Calculated properties

Formula; Space group; Functional; Result
orthorhombic LiInGeO4; Pnma; HSE06; "calculated least direct gap 4.26 eV; calculated band gap with spin-orbit coupling 4.26 eV"
monoclinic Mg8CoSn2; C2/m; r2SCAN; magnetic moment 0.00 μB per atom
tetragonal LaRuAl4Ge2; P4/mmm; r2SCAN; "field gradient Vzz (La) 6.28 ×10²¹ V/m²; field gradient's asymmetry (La) 0.00; quadrupole coupling size (La) 31.3 MHz; highest NQR line (La) 6.70 MHz; field gradient Vzz (Ru) -1.13 ×10²¹ V/m²; field gradient's asymmetry (Ru) 0.00"
ZrS3; Cmcm; r2SCAN+rVV10; "nearest neighbours (S–S) 2.07 Å; nearest neighbours (Zr–S) 2.61 Å"
SrNi2In; R3m; r2SCAN; "resistivity times mean free path along worst axis 37.6 ×10⁻¹⁶ Ω m²; spin polarisation of current 66 %"
orthorhombic Li5SbS4; Immm; r2SCAN; calculated band gap 1.57 eV
hexagonal Mg5InSn3; P63/mcm; r2SCAN; "nearest neighbours (Mg–Sn) 2.90 Å; nearest neighbours (In–In) 3.08 Å; nearest neighbours (Mg–Mg) 3.08 Å"
MnAuZn3; Cmcm; r2SCAN; "field gradient Vzz (Mn) 3.27 ×10²¹ V/m²; field gradient's asymmetry (Mn) 0.09; quadrupole coupling size (Mn) 26.1 MHz; highest NQR line (Mn) 7.81 MHz"
AgPdF4; P21/c; r2SCAN; "shear modulus 18.1 GPa; Young's modulus 49.5 GPa; Poisson ratio 0.36; density 5.95 g/cm³; hydrostatic bulk modulus 54.6 GPa; universal anisotropy index 1.8"
α-PdCl2; Pnnm; r2SCAN+rVV10; electron effective mass 0.92 electron masses
tetragonal CaSn4Te5; I4/mmm; r2SCAN with spin–orbit coupling; "valence spin splitting 0.00 meV; valence spin splitting coefficient α 0.00 eV Å; conduction spin splitting 0.00 meV; conduction spin splitting coefficient α 0.00 eV Å"
FeOTe; Pmma; r2SCAN+rVV10; "mean Bader basin volume (Fe) 10.1 Å³; mean Bader basin volume (O) 12.8 Å³; mean Bader basin volume (Te) 27.3 Å³"
tetragonal Hf4IrSi; P4/mcc; r2SCAN; "mean Bader charge (Hf) 1.00 e; mean Bader charge (Ir) -2.22 e; mean Bader charge (Si) -1.79 e"
orthorhombic RbBaMnO4; Pnma; r2SCAN+U; electron effective mass 3.80 electron masses
rhombohedral La2Ir5Ga2; R-3m; r2SCAN; "colour CIELAB (L*) 82; colour CIELAB (a*) 0.00; colour CIELAB (b*) 4; colour CIELAB (C*) 4"
orthorhombic V5Si; Cmmm; r2SCAN; resistivity times mean free path along worst axis 11.0 ×10⁻¹⁶ Ω m²